Computed values

* Sn3S2Se (Immm), -1% biaxial strain in the (100) plane: PBEsol cell parameter a 4.137 Å, lattice parameter b 5.756 Å, unit cell dimension c 12.18 Å, D_calc 5.716 g/cm^3, mean nearest-neighbour (NN) spacing 2.867 Å, shortest S–neighbor distance in the first coordination shell 2.861 Å
* TiNbSi4 (Amm2), on the lattice of TiVSi4: PBEsol mean nearest-neighbour (NN) spacing 2.467 Å, avg. NN distance at the Nb site (10 neighbors) 2.638 Å